Simulation summary

Task: estimate the DFT (PBEsol) result for Si diffusion along the (11-21)[1-100] symmetric tilt grain boundary in hcp Ru (remark: the same calculation in r2SCAN missed its lab check).
Answer: segregation energy referenced to the solute's lowest-energy site in bulk Ru (negative values favor segregation) -0.77 eV